Simulation summary

- tetragonal AlFe4Ti3 in P4/mmm: r2SCAN unscreened Drude ħω_p 3.81 eV, minimum unscreened plasma energy over polarizations 2.89 eV, lowest volume plasmon energy E_p 17.08 eV, solar absorptance of an opaque sample 46 %, light transmittance τ_v of a 10 nm layer 13 %, width of the energy range where the principal components of Re ε differ in sign 0.00 eV
- orthorhombic Al2GaGe2PtSc3 in Amm2: r2SCAN unscreened Drude ħω_p 3.11 eV, minimum unscreened plasma energy over polarizations 2.69 eV, lowest volume plasmon energy E_p 15.97 eV, solar absorptance of an opaque sample 50 %, light transmittance τ_v of a 10 nm layer 20 %, width of the energy range where the principal components of Re ε differ in sign 0.00 eV